DFT results

Calculations on a Si atom (in Cl2Si; bonded to 2 Cl, and to O and Si of the surface) of reacted SiCl2 (turned into Cl2HOSi (with OH from the slab, on Si)) on Si(100)-(2×1), with one OH and one H on each dimer, and every OH on the same side of the row (coverage 0.85 per nm²) with r2SCAN on r2SCAN+rVV10 geometries (remark: the surface is metastable, as it has a lower form; other products may be lower) yield a ground-state QTAIM charge of Si of 2.06 e, a final-state Bader charge of Si, including the core-hole charge of 1.60 e and a change in adsorbate Bader electron population from the ground state to the core-hole state (overestimates electron transfer) of 0.82.